DFT results

With HSE, we obtain for Ni incorporated on the Sn sublattice in rutile SnO2 [P42/mnm, tetragonal] (charge -2, spin 1, about D2h symmetry, nucleus: Ni with 6 O at 2.08 to 2.09 Å, part of the defect and with the most spin) (remark: transition-metal guests' couplings missed their lab check; much of the isotropic part may be the PAW potential's error; the orbital term is left out, and may be large) a smallest-magnitude principal value of the ⁶¹Ni hyperfine tensor of 65.7 MHz, an intermediate-magnitude principal value of the ⁶¹Ni hyperfine tensor of 74.0 MHz, a largest-magnitude eigenvalue of the nickel-61 hyperfine coupling tensor of 80.3 MHz and a ⁶¹Ni core-polarisation contact hyperfine term of 88.6 MHz.